Computed values

Q: What does LDA give for the (110) surface of MoReS2Te2 (Imm2) (15.0 Å film)?
A: The electronic density of states near the Fermi level (within about 0.2 eV) is 0.343 states/eV per atom.

Task: estimate the HSE06 result for neutral Rh on the Si site (RhSi) in YRh2NiSi2 (Imma, No. 74) (supercell size: 36 atoms).
Answer: electronic density of states near the Fermi level (within about 0.4 eV) 0.258 states/eV per atom

Q: What does PBEsol give for a neutral missing O atom (Va(O)) (site 1 of 4) in ordered VTa0.5Nb0.5O4 (Cmm2, No. 35) (supercell size: 24 atoms)?
A: The electronic density of states near the Fermi level (within about 0.4 eV) is 0.412 states/eV per atom, the spin polarisation in the vicinity of the Fermi level is 55.20 %, the net magnetic moment of the simulation cell (spin only) is 9.64 μ_B and the maximum local spin moment is 1.964 μ_B.

Q: What does optB86b-vdW give for a neutral missing Fr atom (VFr) (8-fold site) in Fr2AsP2 (Fmmm, No. 69) (relative to the pure elements, supercell of 30 atoms) (remark: doubtful: it includes the strain energy of another functional's geometry)?
A: The formation energy E_f is 1.92 eV.

Q: What does LDA give for Sc3Pd2(100) (P4/mbm, No. 127) (film thickness 7.3 Å)?
A: The E_vac − EF is 3.82 eV.

Q: What does HSE06 give for SnAsTe3 (P-1, No. 2)?
A: The electronic density of states near the Fermi level (within about 0.4 eV) is 0.296 states/eV per atom.

Task: estimate the HSE06 result for a neutral missing Cu atom (VCu) (4-fold site) in Sr2PdCu3Sn4 (P-4m2, No. 115) (supercell size: 30 atoms).
Answer: electronic density of states near the Fermi level (within about 0.4 eV) 0.382 states/eV per atom

Task: estimate the r2SCAN result for ordered Ba0.5Sr1.5Si3 (Amm2, No. 38) (remark: doubtful: the cell and its end members may not have kept one structure).
Answer: energy relative to the composition-weighted average of Sr2Si3 and Ba2Si3 in their Cmcm forms -0.279 meV per atom

Task: estimate the rVV10 result for Nb2TiSe6 (C2/m, No. 12).
Answer: lowest q = 0 optical phonon frequency ν_opt (minus sign if imaginary) 70.89 1/cm

Q: What does r2SCAN+rVV10 give for PbSn3SeS3 (Cm, No. 8)?
A: The volumetric mass density is 6.059 g/cm3, the mean NN distance is 2.646 Å, the cell parameter a is 12.48 Å, the lattice parameter b is 8.270 Å, the c-axis length is 8.433 Å and the lattice angle β of the conventional cell is 111.6 °.

Q: What does r2SCAN give for a neutral missing Ge atom (VGe) (5-fold site) in LaAu2Ge2 (P4/nmm, No. 129) (supercell size: 30 atoms)?
A: The electronic density of states near the Fermi level (within about 0.4 eV) is 0.392 states/eV per atom.

Q: What does r2SCAN give for a 2D sheet of ordered Hf0.5Ti0.5S2?
A: The cell parameter a is 3.544 Å, the lattice parameter b is 6.136 Å and the thickness d from the bottommost to the topmost atom is 2.868 Å.

Q: What does PBEsol give for Ca4Zn3Sn (R-3m, No. 166)?
A: The lowest q = 0 optical phonon frequency ν_opt (minus sign if imaginary) is 72.23 1/cm.

Task: estimate the PBEsol result for the (010) surface of CdZn4Se3Te2 (Imm2) (8.4 Å film).
Answer: mean NN distance 2.475 Å, film thickness (nucleus to nucleus) 7.278 Å and minimum nearest-neighbour distance 2.387 Å

Task: estimate the HSE06+D3(BJ) result for a substitutional vanadium impurity at the W site (next to 6 S) in NbW3S6Se2 (Imm2, No. 44) (1 of 6 replaced) (remark: doubtful: it includes the strain energy of another functional's geometry).
Answer: energy of substitution -0.09 eV

Q: What does HISS give for the (010) surface of CoPSe (Pca21) (11.1 Å film)?
A: The IP is 5.99 eV.

Q: What does r2SCAN give for TiAu2 (I4/mmm)?
A: The formation energy is -0.49 eV/atom.

Q: What does PET-OMAD-S (machine-learned potential) give for AlP3 (R-3m, No. 166)?
A: The polycrystalline shear modulus in the Voigt-Reuss-Hill approximation is 35.71 GPa, the Young's modulus E in the Hill approximation is 92.05 GPa, the C11 is 149.4 GPa, the C12 is 52.57 GPa, the C13 is 44.77 GPa and the C33 is 91.71 GPa.

Task: estimate the r2SCAN result for Se substituting for S (site 4 of 4) in Nb6InS8 (P3) (6.25% Se).
Answer: electronic density of states near the Fermi level (within about 0.4 eV) 0.291 states/eV per atom

Task: estimate the PBEsol result for the (11-20) surface of SrCrF6 (R-3m) (3.6 Å film).
Answer: magnetic moment per atom 0.25 μ_B/atom

Q: What does HSE06 give for a film, in (110) orientation, of Cs2Rh2NiS4 (thickness t ≈ 8 Å (ordered-cell indices), O substitution at the outermost S sites)?
A: The theoretical E_gap is 0.00 eV.

Task: estimate the GAM result for Fe5AgPt3Ni (Pmm2, No. 25) (remark: doubtful: it includes the strain energy of another functional's geometry).
Answer: formation energy -0.03 eV/atom

Task: estimate the r2SCAN result for NbMo2Pt(110) (Ama2, No. 40) (film thickness 4.1 Å) (remark: doubtful).
Answer: electronic density of states near the Fermi level (within about 0.2 eV) 1.046 states/eV per atom

Q: What does BEEF-vdW give for a substitutional Sr impurity at the Ba site (SrBa) in Ba2IrPt3Ge4 (P-4m2, No. 115) (1 of 8 replaced)?
A: The electronic density of states near the Fermi level (within about 0.4 eV) is 0.565 states/eV per atom.